Computed values

r²SCAN+rVV10 run on HCl adsorbed on α-quartz SiO2(10-10) with 7.6 vicinal silanols per nm², molecular adsorbate, areal density 0.76 nm⁻² finished: shortest hydrogen bond (Cl-H···O, from the adsorbate's H to the acceptor) = 1.63 Å, largest change in Cl-H bond length on adsorption = 0.056 Å
LAK on r²SCAN geometries run on a-InGaZnO4 (low density, 5.24 g/cc), O atom (bonded to 2 In and 2 Zn; 3.41 Å from the defect) at an O vacancy (charge +2; the missing O was bonded to 2 In, 1 Ga and 1 Zn; nearest metals Zn at 1.9 Å, Ga at 2.0 Å, In at 2.3 Å, In at 3.1 Å and In at 3.6 Å) (remark: such values missed their lab check; a learned potential made the glass; includes a lasting rearrangement of the glass) finished: quadrupole coupling C_Q of ¹⁷O = -1.57 MHz